Simulation summary

amorphous SiO₂ surface carrying 4.1 × 10¹⁴ OH/cm², band of the bend of OH bonded to Si (mixed with the Si-O stretch of OH bonded to Si; motion of the slab's own bonds; the lower in wavenumber of 2 such; one mode per cell) at the reacting site before the step O-H* + O-SiH3* → (O)2SiH2* + H2 (earlier: SiH3(NiPr2) binds at O-H and loses NiPr2 as HNiPr2), supercell cross-section 1.5 nm²
functional: DFT (PBEsol)
remark: not checked against measurements; one small patch, and a learned potential made the glass
infrared intensity (per cell, field normal to the surface): 3.4 km/mol

amorphous InGaZnO4 of low density (5.53 g/cm³), Zn atom (bonded to 4 O at 1.90 to 2.10 Å), defect-free, quenched sample 8
functional: r2SCAN with semicore states
remark: such values missed their lab check; a learned potential made the glass
quadrupole coupling C_Q of ⁶⁷Zn: 25.4 MHz